Calculated properties

r2SCAN meta-GGA gives an O atom (bonded to 3 In and 1 Ga; 3.18 Å from the defect) at interstitial H (charge +1; as a hydroxyl; nearest metals In at 2.6 Å, In at 2.7 Å, In at 2.7 Å, Zn at 2.7 Å and Zn at 3.6 Å) in amorphous InGaZnO4 of low density (5.24 g/cm³) (remark: not checked against measurements; a learned potential made the glass; without the cell's charged background, about 0.2 eV higher per unit of positive charge; with the core hole its sign may differ) an initial-state O 1s binding-energy shift (relative to its element's mean in the defect-free film) of 0.63 eV and an initial-state O 1s binding-energy shift (relative to the same atom without the defect) of 0.28 eV.